Computed values

| Formula | System | Theory | Remark | Result |
|---|---|---|---|---|
| AlN(10-10) surface with one OH on every surface Al atom and one H on every surface N atom | etch step *Al + *NH2 + HBr(g) → *Al-Br + NH3(g) (HBr turning NH2 into NH3; once the site has reacted with 1 HBr), simulation box with 0.93 nm² in-plane area | HSE06-D3(BJ)//r²SCAN+rVV10 | not checked against measurements; the surface is metastable, as it has a lower form | ΣE(isolated products) − ΣE(isolated reactants) 0.18 eV |
| fluorinated (0001)-oriented alpha-phase Al2O3, fluorine areal density 15.3×10¹⁴ cm⁻² | ligand transfer F* + SiH2Cl2 → Cl* + SiH2FCl, which hands Cl to a top Al atom (originally bonded to 3 O and 3 F), periodic surface cell, 1.37 nm² in area | rev-vdW-DF2//r²SCAN+rVV10 | not checked against measurements; a surface atom is also pulled from its site | energy change from the separated reactants to the products as adsorbed, desorption not included 1.60 eV |
| reaction C2H2* → 2 CH* on Sc/Si-terminated ScSi(010) (axes c < a < b) | - | RPBE//rev-vdW-DF2 | not checked against measurements | reaction energy for separately adsorbed reactants and products 0.19 eV |
| elementary step MoOCl4* → MoCl4* + O* on Cl-covered Mo(321) with 7.2 preadsorbed Cl atoms per nm² | slab area 1.11 × 10⁻¹⁴ cm² per cell | rev-vdW-DF2 | this method puts whole depositions too far uphill; an adsorbed state may be short-lived; it may split as it lands; the layer rearranges into a higher form than its reference, and a lower one may exist | reaction energy for separately adsorbed reactants and products -1.41 eV |
| decomposition of surface-bound CH3C(O)2CHC(CH)O to surface-bound CH3C(O)2CHC(C)O and hydrogen adatom on Rh(100) | - | optB88-vdW//rev-vdW-DF2 | not checked against measurements | reaction energy for separately adsorbed reactants and products 0.04 eV |
| Si(110), with one H on each top Si atom | etch step Cl(g) → Cl (on the site's own Si), with the surface's Si-Si parted (the first reaction of Cl• near the Si-Si chain bond of (*Si)(*SiH)2SiCl), 1.25 nm² cell | HSE06-D3(BJ)//r²SCAN+rVV10 | not checked against measurements; without the halogen atom's spin-orbit coupling | energy of the product relative to the separated reactants -1.66 eV |
| amorphous TiO2 | reaction Ti-O + HCl → Ti-Cl + H-O of one molecule with one Ti-O bond, mean over 3 typical bonds | r²SCAN on r²SCAN+rVV10 geometries | the same calculation in r2SCAN+rVV10 missed its lab check on reaction energies; a learned potential made the glass; the search is unsure in glasses with a metal; many such bonds gave no path; at some sites the attacked bond doesn't fully break | energy change on reaction, starting from the free gas and the gas-free glass (negative when favoured) 1.54 eV |
| conversion of adsorbed CCHCHO and adsorbed oxygen into adsorbed CCHCO and adsorbed OH on Pt(111) | - | RPBE//rev-vdW-DF2 | not checked against measurements | reaction energy for separately adsorbed reactants and products -0.49 eV |